Computed values

Calculations on a C atom (in C4H12N, which has no bond to the surface; bonded to 2 H, N and C; one of 2 alike) of reacted HNEt2 (turned into C4H12N (with H from the slab, with no bond to the surface)) on amorphous SiO2 with 4.1 OH per nm² (coverage 0.69 per nm²) with r2SCAN ΔSCF on r2SCAN+rVV10 geometries (remark: not checked against measurements; one small patch, and a learned potential made the glass; the surface is metastable, as it has a lower form; other products may be lower) yield a core-level C 1s binding-energy shift (relative to C bonded to 2 H, N and C in gaseous HNEt2) of 0.98 eV, an initial-state part of the C 1s shift (relative to C bonded to 2 H, N and C in gaseous HNEt2) of 1.73 eV and a final-state (screening) part of the C 1s shift (relative to C bonded to 2 H, N and C in gaseous HNEt2) of -0.75 eV.